Computed values

orthorhombic TaCoPtAl₅ (Pmm2, no. 25)
functional: DFT (PBEsol)
DOS within ~0.2 eV of EF: 0.421 states/eV per atom
G_VRH: 82.51 GPa
VRH Young's modulus: 210.3 GPa
Poisson's ratio νH in the Hill approximation: 0.274
polycrystalline longitudinal sound velocity: 5.673 km/s
polycrystalline shear wave velocity: 3.163 km/s

orthorhombic WRu₂Pt (Amm2, no. 38), under biaxial strain of -2% in the (001) plane
functional: revTPSS
DOS within ~0.2 eV of EF: 0.720 states/eV per atom
E(ε) − E(0): 19.11 meV atom⁻¹
⟨σ∥⟩ (tension positive): -11.18 GPa

hexagonal SrNiCuSi (P6₃mc, no. 186), uniaxial strain ∥ [11-20]: +0.8%
functional: v2-sregTM
DOS within ~0.2 eV of EF: 0.451 states/eV per atom

tetragonal LaNiAs₂ (P4/nmm, no. 129), under biaxial strain of +1% in the (001) plane
functional: DFT (PBEsol)
DOS within ~0.2 eV of EF: 0.750 states/eV per atom
E(ε) − E(0): 1.285 meV atom⁻¹
⟨σ∥⟩ (tension positive): 1.086 GPa